| Compound | Symmetry | Theory | Shear elastic modulus [GPa] | Young's modulus of elasticity [GPa] |
|---|---|---|---|---|
| ordered Sn₀.₇₅Ge₀.₂₅Te | R3m | r2SCAN+rVV10 | 23 | 58 |
| NaBS₂ | R-3c | r2SCAN+rVV10 | 8 | 21 |